DFT results

TiIrAgAl6 [P4mm], fixed TiIrCuAl6 cell; DFT-LDA; D(E) averaged from about 0.2 eV below to about 0.2 eV above EF: 0.389 states/eV per atom
TiSTe [P-3m1], ε_biax = -1.5% in the (0001) plane; TM; D(E) averaged from about 0.2 eV below to about 0.2 eV above EF: 0.452 states/eV per atom
SrPd2SiP [I4mm]; GGA-PBEsol; D(E) averaged from about 0.2 eV below to about 0.2 eV above EF: 0.444 states/eV per atom; Hill-averaged shear modulus GH: 52.39 GPa; VRH-averaged elastic modulus E: 136.4 GPa; single-crystal elastic constant C11: 184.1 GPa; single-crystal elastic constant C12: 54.42 GPa; single-crystal elastic constant C13: 93.71 GPa
YTiPt4Al2 [P-6m2]; WC; D(E) averaged from about 0.2 eV below to about 0.2 eV above EF: 0.656 states/eV per atom
Pt3Mg [Pm-3m]; DFT-LDA; D(E) averaged from about 0.2 eV below to about 0.2 eV above EF: 0.840 states/eV per atom; average Fermi velocity: 4.629 10⁵ m/s
Cu5Ag [P-6m2]; r2SCAN+rVV10 (remark: doubtful); D(E) averaged from about 0.2 eV below to about 0.2 eV above EF: 0.301 states/eV per atom
HfCoZn [Cmcm], +1.5% strain applied along the [100] axis; rev-vdW-DF2; D(E) averaged from about 0.2 eV below to about 0.2 eV above EF: 0.556 states/eV per atom; energy difference ΔE with respect to the unstrained lattice: 1.533 meV atom⁻¹; uniaxial stress σ (positive in tension): 2.265 GPa
Pt2AgAu5 [I4/mmm], -2% strain applied along the [110] axis; r2SCAN+rVV10; D(E) averaged from about 0.2 eV below to about 0.2 eV above EF: 0.384 states/eV per atom
Ti3InSi2 [P4/mmm]; GGA-PBEsol; D(E) averaged from about 0.2 eV below to about 0.2 eV above EF: 0.652 states/eV per atom; single-crystal elastic constant C11: 229.0 GPa; single-crystal elastic constant C12: 56.19 GPa; single-crystal elastic constant C13: 97.69 GPa; single-crystal elastic constant C33: 217.9 GPa; single-crystal elastic constant C44: 74.48 GPa
Hf2NbTiN4 [Pmm2]; r²SCAN; D(E) averaged from about 0.2 eV below to about 0.2 eV above EF: 0.345 states/eV per atom
NiTeSe [P3m1]; DFT-LDA; D(E) averaged from about 0.2 eV below to about 0.2 eV above EF: 0.481 states/eV per atom; average Fermi velocity: 5.558 10⁵ m/s
IrPdO4 [Cmmm], ε_biax = +0.75% in the (001) plane; BLYP; D(E) averaged from about 0.2 eV below to about 0.2 eV above EF: 0.818 states/eV per atom; spin polarisation near the Fermi level: 1.10 %; maximum local spin moment: 0.056 μB
VSnO2 [R-3m]; r2SCAN+rVV10; D(E) averaged from about 0.2 eV below to about 0.2 eV above EF: 0.343 states/eV per atom; average Fermi velocity: 4.335 10⁵ m/s; spin polarisation near the Fermi level: 73.42 %; maximum local spin moment: 1.657 μB
HfNbMo2 [Pm], fixed TiNbMo2 cell; revTPSS; D(E) averaged from about 0.2 eV below to about 0.2 eV above EF: 0.922 states/eV per atom; average Fermi velocity: 4.680 10⁵ m/s
D022 VNi3 [I4/mmm], -0.75% biaxial strain in the (001) plane; DFT-LDA; D(E) averaged from about 0.2 eV below to about 0.2 eV above EF: 0.680 states/eV per atom; average Fermi velocity: 2.724 10⁵ m/s
YCo2SiSb [I4mm]; r2SCAN+rVV10; D(E) averaged from about 0.2 eV below to about 0.2 eV above EF: 0.480 states/eV per atom; spin polarisation near the Fermi level: 4.83 %; maximum local spin moment: 0.826 μB
ordered Hf0.5Zr0.5B2 [P6/mmm]; TPSS; D(E) averaged from about 0.2 eV below to about 0.2 eV above EF: 0.096 states/eV per atom
NbNi5 [Cmmm]; r²SCAN (remark: doubtful: the average over energy may be far from the value at the Fermi level itself, and can even change the other way); D(E) averaged from about 0.2 eV below to about 0.2 eV above EF: 0.835 states/eV per atom
La2YO3 [P-3m1], ε_biax = +2.4% in the (0001) plane; GGA-PBEsol; D(E) averaged from about 0.2 eV below to about 0.2 eV above EF: 0.428 states/eV per atom; energy difference ΔE with respect to the unstrained lattice: 10.47 meV atom⁻¹; ⟨σ∥⟩ (tension positive): 4.637 GPa
Mo2PtNi [Pmm2], fixed Mo2PtAg cell; LAK; D(E) averaged from about 0.2 eV below to about 0.2 eV above EF: 0.791 states/eV per atom; average Fermi velocity: 3.412 10⁵ m/s
ordered YIn1.5Al1.5 [Pmmm]; optB88-vdW; D(E) averaged from about 0.2 eV below to about 0.2 eV above EF: 0.454 states/eV per atom
RuB [P-6m2], +1.2% biaxial strain in the (11-20) plane; GGA-PBEsol; D(E) averaged from about 0.2 eV below to about 0.2 eV above EF: 0.270 states/eV per atom; average Fermi velocity: 6.663 10⁵ m/s; energy difference ΔE with respect to the unstrained lattice: 6.307 meV atom⁻¹; ⟨σ∥⟩ (tension positive): 8.336 GPa
α-Ti [P63/mmc]; vdW-DF; D(E) averaged from about 0.2 eV below to about 0.2 eV above EF: 1.182 states/eV per atom; average Fermi velocity: 2.622 10⁵ m/s
In2Ga2N3Sb [R3m], under 16 GPa; r2SCAN+SOC (remark: doubtful); D(E) averaged from about 0.2 eV below to about 0.2 eV above EF: 0.156 states/eV per atom